Formula  Space group  System  Theory  Remark  Substitution energy [eV]
FePtCu2  I-4m2  Ag substituting for Pt, 1 in 8  vdW-DF-C09  doubtful: it includes the strain energy of another functional's geometry  1.32
AuCu2Zn  I4/mmm  indium atom occupying a gold lattice site, 1 in 8  r2SCAN+D3(BJ)-ATM  doubtful  0.60
AlB4N3P2  Imm2  Ge substituting for P, 1 in 10  DFT-LDA  doubtful: it includes the strain energy of another functional's geometry  3.24
zinc-blende HgTe  -  chlorine atom occupying a tellurium lattice site, 1 in 16  DFT (PBEsol)  doubtful  -0.15
SO3  P21/c  P substituting for O (site 2 of 3), 1 in 24  vdW-DF-cx  doubtful: it includes the strain energy of another functional's geometry  4.57
Sr2Pd5Au5  Pmmm  silver atom occupying a gold lattice site (12-fold site), 1 in 10  MS-B86bl  doubtful: it includes the strain energy of another functional's geometry  0.34
HfSe3  P2_1/m  ruthenium atom occupying a hafnium lattice site, 1 in 8  r2SCAN meta-GGA  doubtful: it includes the strain energy of another functional's geometry  4.72
La3Rh2In3  P31m  cadmium atom occupying an indium lattice site, 1 in 9  BEEF-vdW  doubtful: it includes the strain energy of another functional's geometry  0.20
AgIn3As2S2  P-4m2  phosphorus atom occupying an arsenic lattice site, 1 in 8  r2SCAN meta-GGA  -  0.00
Pd2Ni2GeSi  P4mm  cobalt atom occupying a nickel lattice site, 1 in 8  DFT (PBEsol)  -  0.14
Ta2W5MoN8  P1  carbon atom occupying a nitrogen lattice site (site 8 of 8), 1 in 16  SevenNet-0 (machine-learned potential)  -  0.77
La4Bi2AsN2  C2/m  Sb substituting for Bi, 1 in 6  r2SCAN meta-GGA  -  -0.21